Computed values

When the reaction H2O(g) → O(surface) + H2(g) on Cl-capped Ge(111) (Cl:Ge = 1:1 in the top layer) carrying 14.4 adsorbed O per nm² (1.25 nm^2 surface supercell) is calculated with rev-vdW-DF2//r2SCAN+rVV10 (remark: r2SCAN+rVV10 missed its lab check on metals; a rebuilt layer, which a real surface needn't reach), the mean reaction energy between zero coverage and this coverage is 0.14 eV.
When the reaction O(surface) + F2(g) → 2 F(surface) + 1/2 O2(g) on pristine rutile GeO2(110) after substitution of 2 F for each of 8.4 O/nm² (1.07 nm^2 surface supercell) is calculated with r2SCAN+rVV10 (remark: not checked against measurements; sensitive to the slab's thickness), the mean reaction energy between zero coverage and this coverage is -4.20 eV.
We ran rev-vdW-DF2//r2SCAN+rVV10 on the reaction 1/2 I2(g) → I(surface) on I adsorbed on clean Rh(111), coverage 8.0 nm⁻² (0.75 nm^2 surface supercell) (remark: r2SCAN+rVV10 missed its lab check; r2SCAN+rVV10's magnetism here may be an artefact) and found that its mean reaction energy between zero coverage and this coverage is -1.44 eV and its ΔEr averaged over the coverage interval starting at 5.4 nm⁻² and ending at this coverage is 0.00 eV.
We ran RPBE//r2SCAN+rVV10 on the reaction HI(g) → I(surface) + 1/2 H2(g) on I adsorbed on clean Ru(0001), coverage 1.3 nm⁻² (0.76 nm^2 surface supercell) (remark: r2SCAN+rVV10 missed its lab check) and found that its mean reaction energy between zero coverage and this coverage is -1.83 eV.
When the reaction H(surface) + HBr(g) → Br(surface) + H2(g) on 4H-SiC(000-1):H (1 ML H on the top C layer) after substitution of 3.1 H nm⁻² by Br (0.98 nm^2 surface supercell) is calculated with RPBE//r2SCAN+rVV10 (remark: r2SCAN+rVV10 missed its lab check on metals; on the hexagonally stacked one of this polytype's two terraces), the mean reaction energy between zero coverage and this coverage is 0.85 eV and the ΔEr averaged over the coverage interval starting at 1.0 nm⁻² and ending at this coverage is 0.87 eV.
When the reaction 1/2 H2(g) → H(surface) on Si(111), with one H on each top Si atom, after adsorbing 5.2 H per nm² (1.15 nm² cell) is calculated with HSE06//r2SCAN+rVV10 (remark: r2SCAN+rVV10 missed its lab check on metals; a rebuilt layer, which a real surface needn't reach), the ΔEr averaged over the coverage interval starting at 3.5 nm⁻² and ending at this coverage is -0.04 eV.
We ran HSE06//r2SCAN+rVV10 on the reaction O(surface) + H2S(g) → S(surface) + H2O(g) on initially bare anatase TiO2(001) after replacing 5.5 O per nm² with S (1.28 nm^2 surface supercell) (remark: not checked against measurements; the starting surface has a lower form) and found that its ΔEr averaged over the coverage interval starting at 3.1 nm⁻² and ending at this coverage is 0.09 eV.
When the reaction H2O(g) → O(surface) + H2(g) on initially bare Nb(110), after adsorbing 3.3 O per nm² (0.92 nm² cell) is calculated with r2SCAN+rVV10 (remark: this method missed its lab check), the mean reaction energy between zero coverage and this coverage is -2.78 eV.